DFT (r2SCAN) run on Hf2ZrWNi2Si6 [Cm] finished: calculated band gap = 0.00 eV
DFT (r2SCAN) run on rhombohedral Mg2YSbO6 [R3], +2.4% shear strain between [0001] and [1-100] (remark: doubtful) finished: harmonic mean of the directional hole effective masses = 3.705 m₀
DFT (r2SCAN) run on cubic VAu3 [Pm-3m], on the lattice of VPt3 finished: near-Fermi-level density of states (DOS, window half-width ≈ 0.2 eV) = 0.654 states/eV per atom, average Fermi velocity = 3.331 10⁵ m/s, electron spin polarization in an energy window around EF = 32.37 %, max. atomic spin moment ms = 2.769 μ_B
vdW-DF3-opt1 run on Hf4TiS4Se6 [P3m1] finished: volume = 22.7 A^3/atom
PET-MAD-S 1.6 (machine-learned potential) run on monoclinic RbNaCu4Cl4I2 [Pm] (remark: without LO-TO splitting) finished: highest phonon wavenumber at q = 0 (without LO–TO splitting) = 243 1/cm
DFT (LDA) run on orthorhombic TiRuCoAl [Pmmm] (remark: without LO-TO splitting) finished: highest phonon wavenumber at q = 0 (without LO–TO splitting) = 407 1/cm
SevenNet-l3i5 (machine-learned potential) run on trigonal Mg4Ta2O9 [P321] finished: K0 = 92 GPa
PET-OMat-S (machine-learned potential) run on tetragonal Na2MnSiSe4 [P-4] finished: formation energy from the elements = -0.75 eV atom⁻¹
DFT-PBEsol run on ZnSiSb2 [Pna21] (remark: doubtful) finished: average electron effective mass = 0.13 m₀
rev-vdW-DF2 run on rhombohedral V2PSe2 [R-3m], on the lattice of Ti2PSe2 finished: net magnetization = 0.08 μ_B/atom
DFT (r2SCAN) run on orthorhombic Mn3Co4Ge [Fmmm] finished: a-axis length = 5.681 angstrom, cell length b = 5.683 angstrom, c-axis length = 11.40 angstrom, mass per unit volume = 8.543 g/cm3, mean NN distance = 2.456 angstrom
vdW-DF-C09 run on cubic cesium hexafluoroiridate(IV) (Cs2IrF6) [Fm-3m], +2% biaxial strain in the (111) plane finished: calculated band gap = 0.00 eV
DFT-PBEsol run on Ga3Al3P4Sb2 [P3m1], on the lattice of Ga3Al3P4As2 finished: isotropic shear modulus μ (Hill approximation) = 33.37 GPa, VRH-averaged elastic modulus E = 89.70 GPa, C11 = 140.0 GPa, C12 = 74.45 GPa, C13 = 64.54 GPa, C33 = 177.2 GPa
r²SCANh run on brownmillerite barium indate finished: strong-absorption edge at α = 10 × 10⁴ cm⁻¹ = 3.937 eV, optical reflectivity at a wavelength of 589 nm = 11.77 %, index of refraction at 589 nm = 2.045, k (589 nm) = 0.000, index of refraction at 193 nm = 2.140, k (193 nm) = 0.448
AM05 run on monoclinic C6H3Cl2NO2 [P21/m], at 4 GPa finished: harmonic mean of the directional hole effective masses = 3.401 m₀
HISS run on Sr2UP2O10 [C2/m] finished: calculated minimum direct band gap = 5.588 eV